First-principles data

Crystal & System & Method & Remark & Hf 4f7/2 binding energy shift relative to the substrate peak [eV] \\
\hline
bare monoclinic HfO2(-111) & surface Hf atom (bonded to 6 O, and to O of the adsorbate; 1.3 Å below the adsorbate-free surface's top heavy atom) beside intact adsorbed H2O, coverage 0.76 per nm² & PBEsol ΔSCF on r²SCAN+rVV10 geometries & its lab check passed, but had no case like this; at best metastable, as a reacted form is lower; less sure for a transition metal in a compound & 0.08 \\